Computed values

[GLLB-SC] C6H6N2O4S in No. 9, 4.5 GPa: calculated smallest direct gap = 3.552 eV
[r²SCAN+D3(BJ)] Mo2SSeTe2 in P3m1: bulk modulus = 48 GPa
[optB88-vdW] Pd4AgGa in No. 65 (remark: doubtful: it includes the strain energy of another functional's geometry): formation enthalpy = -0.27 eV atom⁻¹
[PBEsol+DMFT] FeCo3Si2 in No. 12, 2.5 GPa: calculated E_gap = 0.00 eV